[r²SCAN] (0 1 0) ordered Cd0.5Zn0.5O surface (space group Cm), 5.1 Å film: calculated electronic band gap = 1.36 eV
[LDA] Sc2InAl3N6 (space group P31m) (remark: doubtful: it includes the strain energy of another functional's geometry): formation energy = -1.45 eV atom⁻¹
[optB88-vdW] ordered SnS1.25Se0.75 (space group P3m1), point defect Sb_Sn (site 2 of 4), 1 in 12: calculated electronic gap between occupied and empty levels = 0.000 eV
[MS2] ordered GaTe0.5S0.5, free-standing 2D crystal: calculated electronic band gap = 1.31 eV
[LDA] Hf3SnSe8 (space group P-3m1), free-standing 2D crystal, 2 layers: WF = 5.93 eV
[GGA-PBEsol] Fe3Co2Ni3 (space group Pm): cell volume per atom = 10.7 Å^3/atom
[PET-OMat-S+D3(BJ) (machine-learned potential)] (1 0 0) α-LiSiNO surface, 7.8 Å film: γ_surf = 1.95 J m⁻²
[GGA-PBE] Au2CuIn (space group P4/mmm), point defect V_Cu⁰, under +1% of biaxial strain in the (001) plane, 32-atom cell: mean radial displacement of the defect's first coordination shell (positive outward) = 0.000 Å, largest atomic shift in the host crystal = 0.146 Å
[optB88-vdW] TaPtSe4 (space group C2/c): D(E) averaged from about 0.4 eV below to about 0.4 eV above EF = 0.501 states/eV per atom
[rev-vdW-DF2] MoTaTe4 (space group P-6m2): a-axis lattice constant = 3.606 Å, cell length c = 13.89 Å
[LDA] Ac2O2BrCl (space group P4mm): mixing energy relative to AcOCl and AcOBr in the P4/nmm structure = 6.061 meV atom⁻¹
[GGA-PBEsol] IrO2 (iridium oxide) (space group Cmmm), point defect V_O⁰ (site 1 of 2), under +1% of biaxial strain in the (110) plane, 24-atom cell: mean radial displacement of the defect's first coordination shell (positive outward) = -0.076 Å, largest atomic shift in the host crystal = 0.086 Å